compound & space group & system & experiment & theory & remark & result \\
\hline
rhombohedral Al$_{3}$Cu$_{3}$Ru & R3m & ε_[11$\bar{2}$0] = +1%, uniaxial & - & optPBE-vdW & - & electronic density of states near the Fermi level (within about 0.2 eV) 0.542 states/eV per atom \\
tetragonal Si$_{2}$WZr$_{2}$ & P4/mbm & biaxially strained by +1.6% in the (001) plane & - & DFT-PBEsol & - & electronic density of states near the Fermi level (within about 0.2 eV) 0.332 states/eV per atom; strain energy 8.919 meV atom⁻¹; average in-plane normal stress (+ tensile, − compressive) 5.402 GPa \\
tetragonal Ba$_{3}$Mg$_{4}$Sr & P4/mmm & +3% strain along the [001] axis, no transverse cell relaxation & - & DFT (LDA) & - & electronic density of states near the Fermi level (within about 0.2 eV) 0.769 states/eV per atom; uniaxial normal stress (compression negative) 0.886 GPa \\
Cr1 Lu1 Rh6 & P4/mmm & - & - & DFT-PBEsol & - & electronic density of states near the Fermi level (within about 0.2 eV) 0.827 states/eV per atom; G$_{VRH}$ 127.8 GPa; VRH Young's modulus 324.5 GPa; second-order elastic constant C$_{11}$ 367.1 GPa; second-order elastic constant C$_{12}$ 181.6 GPa; second-order elastic constant C$_{13}$ 166.6 GPa \\
rhombohedral Bi$_{2}$CaSn$_{2}$ & R$\bar{3}$m & biaxially strained by -1% in the (10$\bar{1}$0) plane & - & DFT (LDA) & - & electronic density of states near the Fermi level (within about 0.2 eV) 0.089 states/eV per atom; strain energy 1.341 meV atom⁻¹; average in-plane normal stress (+ tensile, − compressive) -0.730 GPa \\
cubic Co$_{3}$Zr & Pm$\bar{3}$m & - & - & DFT-r2SCAN & - & electronic density of states near the Fermi level (within about 0.2 eV) 0.994 states/eV per atom; average Fermi velocity 2.677 10⁵ m/s; spin polarisation near the Fermi level -92.32 %; second-order elastic constant C$_{11}$ 136.2 GPa; second-order elastic constant C$_{12}$ 202.1 GPa; second-order elastic constant C$_{44}$ 105.6 GPa \\
orthorhombic AsSSc$_{3}$Se & Imm2 & -1.5% biaxial strain parallel to (001), zero out-of-plane strain & - & DFT-r2SCAN & - & electronic density of states near the Fermi level (within about 0.2 eV) 0.432 states/eV per atom; strain energy 6.427 meV atom⁻¹; average in-plane normal stress (+ tensile, − compressive) -3.663 GPa \\
MoIr5Si4 & P4/mmm & - & - & DFT-PBEsol & - & electronic density of states near the Fermi level (within about 0.2 eV) 0.445 states/eV per atom \\
tetragonal MnZn & P4/mmm & - & Mn0.50Zn0.50 (alloy, β1, CsCl type, Pm-3m): ordered moment = 3.4 μB (for Mn, canted, total Mn moment, neutron diffraction) & MS-PBEl & - & electronic density of states near the Fermi level (within about 0.2 eV) 0.636 states/eV per atom; average Fermi velocity 4.329 10⁵ m/s; spin polarisation near the Fermi level -59.71 %; maximum atom-resolved spin moment 3.339 Bohr magnetons \\
tetragonal Ni$_{2}$Si$_{2}$U & P4/nmm & - & - & DFT-r2SCAN & not the ground state & electronic density of states near the Fermi level (within about 0.2 eV) 0.849 states/eV per atom; spin polarisation near the Fermi level 36.52 %; maximum atom-resolved spin moment 1.981 Bohr magnetons \\
trigonal AsCuPZr$_{2}$ & P3m1 & under 5 GPa & - & r2SCAN+SOC & - & electronic density of states near the Fermi level (within about 0.2 eV) 0.474 states/eV per atom \\
tetragonal CGe$_{2}$Mn$_{2}$Zr$_{2}$ & I4/mmm & - & - & MS0 & - & electronic density of states near the Fermi level (within about 0.2 eV) 0.548 states/eV per atom; spin polarisation near the Fermi level -10.50 %; maximum atom-resolved spin moment 2.719 Bohr magnetons \\
trigonal CGaMoTi & P$\bar{3}$m1 & - & - & DFT-r2SCAN & - & electronic density of states near the Fermi level (within about 0.2 eV) 0.291 states/eV per atom \\
tetragonal CuGa$_{2}$Te$_{4}$ & P$\bar{4}$2m & - & - & DFT-PBEsol & - & electronic density of states near the Fermi level (within about 0.2 eV) 0.486 states/eV per atom \\
trigonal Au$_{3}$Ga$_{6}$Pd & P3m1 & under 8 GPa & - & DFT (LDA) & - & electronic density of states near the Fermi level (within about 0.2 eV) 0.289 states/eV per atom \\
orthorhombic CrIrMnNi & Pmmm & - & - & WC & not the ground state; doubtful & electronic density of states near the Fermi level (within about 0.2 eV) 1.063 states/eV per atom; average Fermi velocity 2.968 10⁵ m/s \\